First-principles data

(101) face of low cristobalite (SiO2) bearing 4.9 F atoms per nm², etch step (*O)3SiF + HF(g) + NH3(g) → (*O)2SiF2 + *OH + NH3(g) (HF breaking the Si-O back bond, with NH3 as the proton's relay), simulation box with 1.63 nm² in-plane area by RPBE//r2SCAN+rVV10 (remark: not checked against measurements) → co-adsorption energy of both molecules before reaction (negative if bound) -0.50 eV, reaction energy (from the separated reactants to the separated products) -0.03 eV, reaction energy (from the separated reactants to the adsorbed products, before desorption) 0.13 eV, desorption energy of the gaseous product -0.16 eV